Simulation summary

[PBEsol (partly with r2SCAN force constants) + T-matrix] wurtzite zinc(II) oxide (space group P6_3mc, hexagonal), Zr on the Zn site, charge +2 (remark: not checked against measurements; the defect's scattering is probably a little low; a charged defect's resonance can depend on the cell's size; the change in the bonds probably reaches beyond the atoms calculated): lowest phonon scattering resonance frequency (sharp or broad) from phase-shift analysis = 1.7 THz
[HSE06 (partly with r2SCAN force constants) + T-matrix] zinc-blende GeSi, Cu in an interstitial position, ordered model, charge +1 (remark: not checked against measurements; the real, disordered material conducts heat much less well): lowest phonon scattering resonance frequency (sharp or broad) from phase-shift analysis = 1.9 THz
[HSE06 (partly with r2SCAN force constants) + T-matrix] MgO (space group Fm-3m), interstitial P, charge -1 (remark: not checked against measurements; the defect's scattering is probably a little low; a charged defect's resonance can depend on the cell's size): lowest phonon scattering resonance frequency (sharp or broad) from phase-shift analysis = 3.6 THz
[PBEsol (partly with r2SCAN force constants) + T-matrix] 2H-aluminum nitride, Fe in an interstitial position, charge +3, 1 unpaired electron (remark: not checked against measurements; the defect's scattering is probably a little low; a charged defect's resonance can depend on the cell's size; leaves out scattering by the defect's spin or reorientation): lowest phonon scattering resonance frequency (sharp or broad) from phase-shift analysis = 5.2 THz
[PBEsol (partly with r2SCAN force constants) + T-matrix] corundum (aluminium oxide), Fe in an interstitial position, charge +1, 3 unpaired electrons (remark: not checked against measurements; the defect's scattering is probably a little low; a charged defect's resonance can depend on the cell's size; leaves out scattering by the defect's spin or reorientation; sensitive to a small gap between the defect's levels): lowest phonon scattering resonance frequency (sharp or broad) from phase-shift analysis = 4.1 THz
[HSE06 (partly with r2SCAN force constants) + T-matrix] alpha-gallia, N on the O site, charge +5, N relaxed off the site, like an interstitial beside a vacancy (remark: not checked against measurements; the defect's scattering is probably a little low; a charged defect's resonance can depend on the cell's size): lowest phonon scattering resonance frequency (sharp or broad) from phase-shift analysis = 2.7 THz
[HSE06 (partly with r2SCAN force constants) + T-matrix] 4H-silicon carbide (space group P6_3mc, hexagonal), Li on the C site, 4H polytype, quasi-cubic (k) C site, charge +3, Li relaxed off the site, like an interstitial beside a vacancy (remark: not checked against measurements; the defect's scattering is probably a little low; a charged defect's resonance can depend on the cell's size; from a small supercell, whose images affect the defect strongly): lowest phonon scattering resonance frequency (sharp or broad) from phase-shift analysis = 3.3 THz